formula & system & theory & remark & Zn 1s XPS binding energy shift (initial-state approximation) referenced to the mean of all Zn sites in the defect-free film [eV] & initial-state Zn 1s core-level shift (CLS) from the same atom's binding energy in the pristine structure [eV] \\
\hline
glassy InGaZnO4 & Zn atom (bonded to 3 O and 1 H; to 4 O without the defect; 1.77 Å from the defect) at an O vacancy holding one H (charge +1; as H on metal; the missing O was bonded to 2 Ga and 1 Zn; nearest metals Ga at 1.8 Å, Zn at 2.0 Å, Ga at 2.8 Å, In at 2.9 Å and In at 3.4 Å) & r²SCAN & not checked against measurements; a learned potential made the glass; includes a lasting rearrangement of the glass; without the cell's charged background, about 0.2 eV higher per unit of positive charge; with the core hole its sign may differ & 0.90 & 0.40 \\